Formula & System & Method & Remark & Hf 4f7/2 binding energy shift relative to the substrate peak [eV] \\
\hline
amorphous HfO2 with a surface fluorine density of 6.7 nm⁻² & surface Hf atom (bonded to 3 O and 4 F, and to N of the adsorbate; 2.7 Å below the adsorbate-free surface's top heavy atom) beside intact adsorbed aniline, surface coverage 0.84 nm⁻² & PBEsol ΔSCF on r2SCAN+rVV10 geometries & its lab check passed, but had no case like this; one small patch, and a learned potential made the glass; the surface is metastable, as it has a lower form; less sure for a transition metal in a compound & 0.71 \\